crystal, symmetry, method, p-type Fermi surface complexity factor calculated with the HSE06 hybrid functional, HSE06 hole effective mass along the lightest direction [m_0], maximum effective mass of holes over all directions with the HSE06 hybrid functional [m_0], minimum vertical separation between the two highest valence bands near the VBM (HSE06) [eV], assured p-type complexity factor at the HSE06 level, assured hole density-of-states effective mass (HSE06) [m_0]
Ga2AlTe3, C2/m, HSE06, 2.9, 0.38, 3.53, 0.10, 2.9, 1.56
P2 Se5, #14, HSE06, 2.1, 1.04, 11.08, 0.00, 2.1, 4.01
Bi1 Ga2 Te4, #126, HSE06, 2.4, 0.47, 2.36, 0.00, 2.4, 1.14
sphalerite (ZnS), -, HSE06, 2.2, 0.87, 0.87, 0.00, 2.2, 1.49